First-principles data

When TiB₂(10-12) [P6/mmm]/AlSb(110) [F-43m] is calculated with r²SCAN+rVV10 with HSE06 band edges (remark: this method failed a lab check: a barrier's change between two metals on one substrate), the barrier height ΦBn is 1.00 eV and the barrier height ΦBp is 0.55 eV. When Pt(100) [Fm-3m]/BaNb₂O₆(021) [C222₁] is calculated with r²SCAN+rVV10 with HSE06 band edges (remark: this method failed a lab check: a barrier's change between two metals on one substrate), the barrier height ΦBn is 0.86 eV and the barrier height ΦBp is 3.48 eV. When Zr(0001) [P6₃/mmc]/GeTe(111) [Fm-3m] is calculated with r²SCAN+rVV10 with HSE06 band edges (remark: this method failed a lab check: a barrier's change between two metals on one substrate), the barrier height ΦBn is 0.04 eV and the barrier height ΦBp is 0.24 eV. When R3m NiS(11-20) on Fm-3m MgO(100) is calculated with r²SCAN+rVV10 with HSE06 band edges (remark: this method failed a lab check: a barrier's change between two metals on one substrate), the barrier height ΦBn is 5.15 eV and the barrier height ΦBp is 1.54 eV. We ran r²SCAN+rVV10 with HSE06 band edges on Ta(110) on top of BaWO₄(001) (scheelite structure) and found that its barrier height ΦBn is 1.74 eV. We ran r²SCAN with HSE06 band edges on the interface between YSi and InAlAs₂(001) (remark: this method failed a lab check: a barrier's change between two contacts on one III–V crystal; this method failed a lab check: a barrier's change between two nitrides or other such compounds on Si or Ge) and found that its barrier height ΦBn is 0.30 eV and its barrier height ΦBp is 1.06 eV. We ran r²SCAN+rVV10 with HSE06 band edges on NiAl(110) on top of GeO₂(100) (rutile structure) and found that its barrier height ΦBn is -0.41 eV. We ran r²SCAN+rVV10 with HSE06 band edges on P63/mmc Ti3Al(10-10) on Pnma CuSbS2(001) (remark: this method failed a lab check: a barrier's change between two metals on one substrate) and found that its barrier height ΦBn is 0.83 eV and its barrier height ΦBp is 0.81 eV.